DFT results

crystal	system	theory	remark	log10 uptake-rate ratio, Ru(0001) over SiO2, at 150 °C (lower bound)	log10 uptake-rate ratio, Ru(0001) over SiO2, at 250 °C (lower bound)	upper limit of log10(R_Ru(0001)/R_SiO2) for uptake at 150 °C	upper limit of log10(R_Ru(0001)/R_SiO2) for uptake at 250 °C
clean (0001) surface of ruthenium in comparison with amorphous SiO2 bearing 4.1 OH per square nanometer	initial uptake of AlCl3 after the inhibitor (dimethylamino)trimethylsilane (100 Pa; a full layer wherever it stays), precursor pressure at the surface 10 Pa	transition-state theory on r²SCAN+rVV10 (no better than guessing on published processes)	this method missed its lab check on sticking probabilities; first steps on ideal surfaces, not a film's selectivity; one patch of a glass that a learned potential made; the limits are for a further step that takes 1 s or no time; the reference surface relaxed to a lower form; the slab has a lower form; this approach missed its lab check on selectivity; uptake on Ru(0001) is rough; uptake on SiO2 may be too high	2.9	2.7	9.0	8.2